{"compound": "B diffusion along the (21-31) twin boundary in hcp Ru", "method": "DFT-r2SCAN", "remark": "this method missed its lab check", "segregation energy from its most stable site in bulk Ru (negative if bound) [eV]": -2.27}